Q: What does PBEsol ΔSCF on HSE06 geometries give for a Hf atom (bonded to 5 O at 1.90 to 2.14 Å; 2.4 Å from the defect's centre; 0.6 Å into the amorphous HfO2 from the interface) at an O vacancy (charge +2; 2.7 Å into the amorphous HfO2 from the interface) in a stack of a-HfO2/a-SiO2 stack (remark: atoms' shifts narrowly missed their lab check; one small model of the interface; includes a wider rearrangement of the stack; the frozen core made Hf's shifts 21% too large in test molecules)?
A: The Hf 4f chemical shift relative to the same atom in the absence of the defect is 0.65 eV, the contribution of initial-state effects to the hafnium 4f XPS shift compared with the same atom without the defect is 0.59 eV and the screening part of the defect-induced Hf 4f core-level shift (same atom, with vs. without the defect) is 0.06 eV.